Simulation summary

At the r²SCAN+rVV10 level, the reaction O-GaMe2* + MeNH2 → O-GaMe(NHMe)* + CH4 (co-reactant's ligand exchange; following O-H* + GaMe3 → O-GaMe2* + CH4; the grafted Ga is bonded to one O and one OH of the surface) on α-cristobalite SiO2(101) at a hydroxyl coverage of 4.9 nm⁻² (one OH per silanol Si) (calculated in a cell of 1.63 square nanometers) shows a highest occupied level of the slab (after the step, with any gaseous product gone, relative to vacuum) of -5.92 eV, a lowest unoccupied level of the slab (after the step, with any gaseous product gone, relative to vacuum) of -1.19 eV and a change in the cell's outward dipole (after the step, with any gaseous product gone, from the surface before the step) of 0.39 e Å.
According to r²SCAN+rVV10, the etch step (*N)2(*NH)Si(NH2) + HF(g) + NH3(g) → (*N)(*NH)SiF(NH2) + *NH + NH3(g) (HF breaking the Si-N back bond (to *N), with NH3 as the proton's relay) on amorphous Si3N4 with 4.3 NH2 and 4.3 NH per nm² (at the Si that starts bonded to N at 1.71, N at 1.71, N at 1.81 and N at 1.85 Å, whose 1.81 Å bond breaks, 1.16 nm² cell) (remark: its edge-sharing tetrahedra may be unusually reactive; one patch of a glass that a learned potential made; one site of one small amorphous model; the surface is metastable, as it has a lower form) has a highest occupied level of the slab (after the step, with any gaseous product gone, relative to vacuum) of -4.89 eV, a lowest unoccupied level of the slab (after the step, with any gaseous product gone, relative to vacuum) of -0.92 eV and a change in the cell's outward dipole (after the step, with any gaseous product gone, from the surface before the step) of -0.19 e Å.